Computed values

compound, space group, system, theory, result
Ga8N2AsP3Sb2, "C2, monoclinic", -, GW (G0W0 from HSE06), theoretical band gap 1.8 eV
KTlZn2P2, P-3m1, on the lattice of RbTlZn2P2, r2SCAN meta-GGA, bulk modulus K 39 GPa
PrPtPdIn, "P63mc, hexagonal", -, MACE-MPA-0 (machine-learned potential), bulk modulus K 91 GPa
C6H6N2O2Se, "P-1, triclinic", -, rVV10, effective mass of electrons 2.34 m_e